Simulation summary

At the optB86b-vdW level, Pd₁₇PtTe₁₂ (Amm2) shows a D(E) averaged from about 0.4 eV below to about 0.4 eV above EF of 0.555 states/eV per atom.

At the PBEsol level, Pb substituting for Ti (site 3 of 5) in Ti5Cr2C2N5 (R3m) (6.67% Pb) shows a D(E) averaged from about 0.4 eV below to about 0.4 eV above EF of 0.456 states/eV per atom, a degree of spin polarisation around EF of 14.69 %, a total magnetization of the cell of 11.35 Bohr magnetons and a largest local spin magnetic moment μ_spin of 1.852 Bohr magnetons.

According to HSE06, a (11-20) slab of RbAgF₂ (R-3m) (film 12.3 angstroms in thickness) has a theoretical energy band gap of 4.14 eV.

At the PBEsol level, the neutral indium vacancy in CoPdAu₂In (P3m1) (simulation box of 30 atoms) shows a D(E) averaged from about 0.4 eV below to about 0.4 eV above EF of 0.980 states/eV per atom, a degree of spin polarisation around EF of 2.25 %, a total magnetization of the cell of 0.251 Bohr magnetons and a largest local spin magnetic moment μ_spin of 1.905 Bohr magnetons.

According to r2SCAN, a (110) slab of Tl₂GeF₆ (thallium hexafluorogermanate) (Fm-3m) (film 12.0 angstroms in thickness) has an E_vac − E_CBM of 2.81 eV.

According to HSE06, Fe5Co2Ni5 (C2/m) has a net spin moment of 1.86 Bohr magnetons per atom.

According to HSE06, the neutral boron interstitial in Zr₃Ti₃Ge₂P (P-62m) (simulation box of 27 atoms) has a D(E) averaged from about 0.4 eV below to about 0.4 eV above EF of 0.319 states/eV per atom.

At the HSE12s level, ScZr₂Au₆ (C2/m) shows a theoretical energy band gap of 0.00 eV.

At the PBEsol level, a (100) film of LaAu3Al3 (about 9 Å thick (on the ordered crystal's own axes), with Tl for the outermost Al) shows a theoretical energy band gap of 0.00 eV.

According to PBEsol, Mn substituting for Pd in ZrPdSi (Pnma) (1 in 8) has a substitutional energy of 1.24 eV.

According to r2SCAN, a (0001) slab of D019 La₃Al (film 13.4 angstroms in thickness) has a work function φ of 3.15 eV.

At the PBEsol level, a (100) slab of TaW₅ (C2/m) (film 19.0 angstroms in thickness) shows a theoretical energy band gap of 0.00 eV.

At the SevenNet-0 (machine-learned potential) level, Ca₂RuH₆ (Fm-3m) shows a longitudinal wave speed cL in a polycrystal of 4.784 km/s, a transverse wave speed cT in a polycrystalline solid of 2.432 km/s and a ΘD (elastic) of 370.2 K.

According to r²SCAN+D3(BJ), a 2D sheet of B₇N₄P₃ (Cm) (layer count 1) has a valence band maximum below the vacuum level of 4.29 eV.

At the HSE06 level, YGaO₃ (C2/c) shows a lattice parameter a of 10.11 angstrom, a length of lattice vector b of 9.534 angstrom and a lattice constant c of 5.649 angstrom.

According to r²SCAN+D3(BJ)+SOC, a sheet of Ti2TeSe6 (C2/m) (2 layers) has a valence band maximum below the vacuum level of 5.44 eV.

At the MACE-MPA-0 (machine-learned potential) level, a neutral zinc interstitial in CdZn₂STe₂ (I-4m2) (30-site supercell, all Δμ = 0 relative to the elemental phases) shows a defect formation enthalpy ΔHf of 1.36 eV.

According to HSE06, a neutral platinum antisite on the tellurium site in PtSnTe (Pca2₁) (simulation box of 24 atoms) has a D(E) averaged from about 0.4 eV below to about 0.4 eV above EF of 0.094 states/eV per atom.

According to r²SCAN+SOC, a (110) slab of Ta₈Ru (I4/mmm) (film 20.7 angstroms in thickness) has a theoretical energy band gap of 0.00 eV.

According to rigid-ion Morse (force field), a (100) slab of perovskite manganese titanate (film 10.6 angstroms in thickness) (remark: not the ground state) has a surface energy σ of 1.69 J m⁻².

At the HSE06 level, AgMnTiS4 (Imma) shows a D(E) averaged from about 0.4 eV below to about 0.4 eV above EF of 0.227 states/eV per atom and a largest local spin magnetic moment μ_spin of 3.831 Bohr magnetons.

At the r2SCAN level, a (100) slab of CaAg₂SnS₄ (I-42m) (film 6.1 angstroms in thickness) shows a valence band maximum below the vacuum level of 5.52 eV.

According to LDA, a (010) slab of Sr₄O₃F₂ (C2/m) (film 7.2 angstroms in thickness) (remark: doubtful: it includes the strain energy of another functional's geometry) has a surface energy σ of 1.14 J m⁻².

According to B1WC, a neutral Se vacancy (site 1 of 2) in La4SSe5 (Immm) (30-atom cell) (remark: doubtful: the moment doesn't fit the electron count, so bands are partly filled on this k-mesh) has a theoretical width of the largest electronic gap close to EF of 1.177 eV, a theoretical HOMO-LUMO energy gap ΔEHL of 0.000 eV, a total magnetization of the cell of 1 Bohr magnetons and a largest local spin magnetic moment μ_spin of 0.062 Bohr magnetons.

According to r²SCAN+SOC, a (100) slab of Ti₂PdSi₂ (P4/mbm) (film 12.4 angstroms in thickness) has a D(E) averaged from about 0.2 eV below to about 0.2 eV above EF of 0.651 states/eV per atom.

According to r2SCAN, fluorine substituting for oxygen (site 2 of 3) in BaO₆Cl₂ (Fdd2) (sublattice concentration 1/24) has a total magnetization of the cell of 1 Bohr magnetons and a largest local spin magnetic moment μ_spin of 0.235 Bohr magnetons.

At the HISS level, a (11-20) slab of ordered Hg₀.₂₅Zn₀.₇₅Se (P3m1) (film 8.1 angstroms in thickness) shows a valence band maximum below the vacuum level of 6.55 eV.

At the PBEsol level, the neutral oxygen interstitial in Sr₄Zn (I4/mmm) (simulation box of 25 atoms) shows a D(E) averaged from about 0.4 eV below to about 0.4 eV above EF of 1.016 states/eV per atom.

According to r2SCAN, a neutral aluminum antisite on the indium site (site 7 of 7) in In₇AlP₆As₂ (R3m) (simulation box of 48 atoms) has a mean outward relaxation of the nearest neighbours around the defect of -0.146 angstrom and a maximum host-atom displacement of 0.161 angstrom.

According to r2SCAN, silicon substituting for tin in SnS₂ (tin disulfide) (I4₁/amd) (sublattice concentration 1/8) has a lattice parameter a of 7.310 angstrom, a lattice constant c of 10.32 angstrom, an avg. dopant–NN distance (6 neighbors) of 2.357 angstrom and a volume change per atom of -3.035 %.

According to r2SCAN, chromium substituting for rhenium in NaReF₆ (Fm-3m) (sublattice concentration 1/4) (remark: doubtful: the run may have ended in a false, metastable or unconverged electronic or spin state) has a D(E) averaged from about 0.4 eV below to about 0.4 eV above EF of 0.422 states/eV per atom, a degree of spin polarisation around EF of 99.98 % and a largest local spin magnetic moment μ_spin of 1.510 Bohr magnetons.

At the r²SCAN-L level, the neutral hydrogen interstitial in Mg₂Ag₃In (Cmmm) (36-site supercell, all Δμ = 0 relative to the elemental phases) (remark: doubtful: it includes the strain energy of another functional's geometry) shows a defect formation enthalpy ΔHf of 0.60 eV.